Simulation summary

compound	symmetry	system	functional	result
AuScF6	R-3	-	SevenNet-l3i5 (machine-learned potential)	lowest optical phonon at the zone centre (negative if imaginary) -84.33 cm⁻¹
MgAg2SnSe4	I-42m	+1% biaxial strain in the (100) plane	PBEsol	lowest optical phonon at the zone centre (negative if imaginary) 30.57 cm⁻¹
zinc-blende CdSe	F-43m	+1.5% uniaxial strain along [110]	N12	lowest optical phonon at the zone centre (negative if imaginary) 158.8 cm⁻¹
Cu7Ni	Fm-3m	-	PET-OMat-S (machine-learned potential)	lowest optical phonon at the zone centre (negative if imaginary) 117.8 cm⁻¹
rock-salt TaC	-	+1.5% uniaxial deformation along [111]	HSE06	lowest optical phonon at the zone centre (negative if imaginary) 553.5 cm⁻¹
GaV	Cmcm	using the TaGa cell parameters	r2SCAN	lowest optical phonon at the zone centre (negative if imaginary) 36.30 cm⁻¹
CoSb2-type IrN2	-	(010) in-plane biaxial strain of -1.2%	HSE06	lowest optical phonon at the zone centre (negative if imaginary) 187.4 cm⁻¹
AlInMgSe4	I-4	(110) in-plane biaxial strain of +1.5%	r2SCAN	lowest optical phonon at the zone centre (negative if imaginary) 69.32 cm⁻¹; mean electronic relative permittivity 5.279; long-wavelength refractive index (mean over directions) 2.297
ScRh2Ag	P4/mmm	-	HSE06	lowest optical phonon at the zone centre (negative if imaginary) 97.91 cm⁻¹
CdGa2GeO6	P-3m1	-	rVV10	lowest optical phonon at the zone centre (negative if imaginary) 45.47 cm⁻¹
Ir2LaB2C	I4/mmm	-	PBEsol	lowest optical phonon at the zone centre (negative if imaginary) 102.8 cm⁻¹
CdZn3S4	R3m	at 3 GPa	PBEsol	lowest optical phonon at the zone centre (negative if imaginary) 37.33 cm⁻¹; mean electronic relative permittivity 6.162; long-wavelength refractive index (mean over directions) 2.482; birefringence (extraordinary less ordinary index) 0.049
Mo2Ti3Nb4	P-3m1	-	PBEsol	lowest optical phonon at the zone centre (negative if imaginary) 76.49 cm⁻¹
ordered In0.2Ga0.2Al0.6P	Imm2	(001) in-plane biaxial strain of +0.5%	PBEsol	lowest optical phonon at the zone centre (negative if imaginary) 64.21 cm⁻¹; mean electronic relative permittivity 9.274; long-wavelength refractive index (mean over directions) 3.045
AlVO4	Fd-3m	-	r2SCAN	lowest optical phonon at the zone centre (negative if imaginary) 153.2 cm⁻¹; mean electronic relative permittivity 4.026; long-wavelength refractive index (mean over directions) 2.006; birefringence (extraordinary less ordinary index) 0.000
AlGaB3N5	R3m	-	HSEsol	lowest optical phonon at the zone centre (negative if imaginary) 130.8 cm⁻¹
AgNb2	I4/mmm	-	PBEsol	lowest optical phonon at the zone centre (negative if imaginary) 111.5 cm⁻¹
IrTiP	F-43m	-	PBEsol	lowest optical phonon at the zone centre (negative if imaginary) 261.7 cm⁻¹; mean electronic relative permittivity 17.42; mean lattice thermal conductivity at 300 K 25.59 W/(m K); mean lattice thermal conductivity at 300 K with a single isotope of each element 26.29 W/(m K); long-wavelength refractive index (mean over directions) 4.173; birefringence (extraordinary less ordinary index) 0.000
ordered CaTe0.25Se0.75	R-3m	using the Sr4TeSe3 cell parameters	r2SCAN	lowest optical phonon at the zone centre (negative if imaginary) 48.12 cm⁻¹; mean electronic relative permittivity 5.048; long-wavelength refractive index (mean over directions) 2.247; birefringence (extraordinary less ordinary index) -0.006
Ba4Ge3O10	I4/mmm	-	r2SCAN	lowest optical phonon at the zone centre (negative if imaginary) 65.86 cm⁻¹
In3Al3P5As	Cm	on the lattice of In3Al3P5Sb	HSE06	lowest optical phonon at the zone centre (negative if imaginary) 63.10 cm⁻¹
ordered Cd0.5Hg0.5Se0.5Te0.5	R3m	-	LDA	lowest optical phonon at the zone centre (negative if imaginary) 20.50 cm⁻¹
ZnCa2O3	Pnma	-	PBEsol	lowest optical phonon at the zone centre (negative if imaginary) 76.20 cm⁻¹; mean electronic relative permittivity 4.173; long-wavelength refractive index (mean over directions) 2.043
MnGa	Cmcm	+2.4% shear strain between [100] and [010]	PET-OMat-S (machine-learned potential)	lowest optical phonon at the zone centre (negative if imaginary) 61.01 cm⁻¹